{"formula": "Y4Ru2Ag", "case": "slab model of the (0001) surface, about 8 Å thick (on the ordered crystal's own axes)", "xc": "TASK", "calculated E_gap [eV]": 0.00}
{"formula": "marcasite-type RuN2", "case": "F incorporated on the N sublattice (FN), 1 in 16", "xc": "r²SCAN", "unit-cell edge length a [Å]": 4.078, "length of lattice vector b [Å]": 4.904, "unit-cell parameter c [Å]": 2.760, "average nearest-neighbor distance at the doped site [Å]": 2.092, "atomic volume change ΔΩ/Ω0 [%]": 2.464}
{"formula": "RaZnPF", "sg": "P4/nmm, #129", "xc": "PET-MAD-S 1.6 (machine-learned potential)", "shear modulus (VRH average) [GPa]": 20.44, "aggregate Young's modulus Y (VRH) [GPa]": 54.09, "elastic modulus C11 [GPa]": 81.72, "elastic modulus C12 [GPa]": 29.48, "elastic modulus C13 [GPa]": 41.27, "elastic modulus C33 [GPa]": 71.81}
{"formula": "MgLaNi2Ga2", "sg": "P-3m1, #164", "case": "(11-20) face, 4.2 Å film", "xc": "PET-OMat-S (machine-learned potential)", "surface energy [J/m^2]": 1.01}
{"formula": "MgHgZn2Te4", "sg": "P3m1, #156", "case": "(11-20) face, 11.0 Å film", "xc": "LDA", "remark": "doubtful: it includes the strain energy of another functional's geometry", "surface energy [J/m^2]": 0.30}
{"formula": "Pb2CdSeTe2", "sg": "P3m1, #156", "case": "(11-20) face, 4.4 Å film", "xc": "MS1", "E_vac − E_VBM [eV]": 5.00}
{"formula": "K2Ag2GeS4", "sg": "Fddd, #70", "case": "(001) face, 20.7 Å film", "xc": "PBEsol", "calculated E_gap [eV]": 1.77}
{"formula": "Ti2Co2Cu2GaAl", "sg": "P-4m2", "case": "neutral Ti vacancy (site 2 of 2), 32-atom cell, from the pure elements", "xc": "HSE06", "remark": "doubtful: it includes the strain energy of another functional's geometry", "ΔEf [eV]": 1.17}
{"formula": "MgZn2Te3", "sg": "I-4m2", "case": "neutral F interstitial, 30-atom cell, from the pure elements", "xc": "SevenNet-0 (machine-learned potential)", "ΔEf [eV]": -3.31}
{"formula": "PdAu4Ag3", "sg": "I4/mmm, #139", "case": "(100) face, 10.1 Å film", "xc": "HSE12s", "density of states N(E) averaged over approximately EF ± 0.2 eV [states/eV per atom]": 0.193}
{"formula": "HfPd4In3", "sg": "I4/mmm", "case": "neutral In-on-Pd antisite, 32-atom cell", "xc": "r²SCAN", "density of states N(E) averaged over approximately EF ± 0.4 eV [states/eV per atom]": 0.326}
{"formula": "HoAu2", "sg": "I4/mmm, #139", "case": "(001) face, 9.0 Å film", "xc": "PBEsol", "spin polarisation in the vicinity of the Fermi level [%]": -82.53, "largest local magnetic moment (spin contribution) [μ_B]": 3.518}
{"formula": "FrCuO2", "sg": "Cmcm, #63", "case": "(100) face, 8.2 Å film", "xc": "HSE06", "calculated E_gap [eV]": 2.70}
{"formula": "BaCoF6", "sg": "R-3m, #166", "case": "(11-20) face, 10.9 Å film", "xc": "MS0", "E_vac − E_VBM [eV]": 8.64}
{"formula": "BaAuSn3", "sg": "I4mm, #107", "case": "Cd incorporated on the Au sublattice (CdAu), 1 in 5", "xc": "r²SCAN", "density of states N(E) averaged over approximately EF ± 0.4 eV [states/eV per atom]": 0.302}
{"formula": "NiAuSn3", "sg": "P21/c, #14", "case": "(110) face, 9.2 Å film", "xc": "r²SCAN", "WF [eV]": 4.22}
{"formula": "LiLuNiGe", "sg": "F-43m, #216", "case": "(110) face, 6.5 Å film", "xc": "PET-OMat-S (machine-learned potential)", "surface energy [J/m^2]": 0.90}
{"formula": "La4N2O3", "sg": "C2/m", "xc": "HSE06", "ΔEf [eV atom⁻¹]": -2.54}
{"formula": "Ba2AuN", "sg": "R3m, #160", "xc": "r²SCAN", "calculated smallest direct gap [eV]": 1.064}
{"formula": "Si27PC4", "sg": "P1, #1", "case": "middle pair", "xc": "GFN1-xTB (tight binding)", "density of states N(E) averaged over approximately EF ± 0.4 eV [states/eV per atom]": 0.224}
{"formula": "Fe3Ni", "sg": "R-3m, #166", "case": "(0001) face, 5.7 Å film", "xc": "LDA", "magnetic moment per atom [Bohr magnetons per atom]": 2.22}
{"formula": "La3Al4Si6", "sg": "P-3m1, #164", "case": "Ba incorporated on the La sublattice (BaLa) (6-fold site), 1 in 12", "xc": "r²SCAN", "unit-cell edge length a [Å]": 4.196, "unit-cell parameter c [Å]": 18.73, "average distance from the impurity site to the 6 nearest atoms [Å]": 3.189, "atomic volume change ΔΩ/Ω0 [%]": 0.922}
{"formula": "ZnIn2Se4", "sg": "P-42m, #111", "case": "neutral Zn-on-In antisite (ZnIn), 28-atom cell, from the pure elements", "xc": "r²SCAN", "ΔEf [eV]": 1.16}
{"formula": "Sb4Te3", "sg": "C2/m", "case": "As substituting for Sb (site 4 of 4), 1 in 24", "xc": "r²SCAN", "remark": "doubtful: it includes the strain energy of another functional's geometry", "energy of substitution [eV]": 0.43}
{"formula": "Pb2SBr2", "sg": "Cmcm", "case": "sheet, 1 layer", "xc": "MACE-MPA-0 (machine-learned potential)", "remark": "doubtful: it includes the strain energy of another functional's geometry", "ΔEf [eV atom⁻¹]": -0.82}
{"formula": "TaV2Si6", "sg": "C222, #21", "case": "(001) face, 6.4 Å film", "xc": "r²SCAN", "WF [eV]": 4.28}
{"formula": "CdZn3Te4", "sg": "P-4m2, #115", "case": "Bi incorporated on the Te sublattice (BiTe) (next to 2 Cd and 2 Zn), 1 in 16", "xc": "PBEsol", "remark": "doubtful", "energy of substitution [eV]": 1.68}
{"formula": "CaNiGa2", "sg": "Cmcm, #63", "case": "(001) face, 17.2 Å film", "xc": "r²SCAN", "surface energy [J/m^2]": 1.25}
{"formula": "Ti2TaMo3", "sg": "P3m1, #156", "case": "(11-20) face, 4.5 Å film", "xc": "SevenNet-l3i5 (machine-learned potential)", "surface energy [J/m^2]": 1.89}
{"formula": "IrRhCoNi", "sg": "R3m, #160", "xc": "PBEsol", "unit-cell edge length a [Å]": 2.627, "unit-cell parameter c [Å]": 24.80, "calculated density [g/cc]": 13.87, "mean nearest-neighbor separation [Å]": 2.496, "shortest interatomic contact [Å]": 2.427}
{"formula": "YClBr2", "sg": "C2/m", "case": "Se substituting for Br, 1 in 16", "xc": "evGW@r2SCAN", "calculated E_LUMO − E_HOMO [eV]": 3.913}
{"formula": "ZrMo3S6Te2", "sg": "P3m1", "case": "neutral Mo-on-Te antisite (site 1 of 2), 36-atom cell", "xc": "rev-vdW-DF2", "density of states N(E) averaged over approximately EF ± 0.4 eV [states/eV per atom]": 0.406}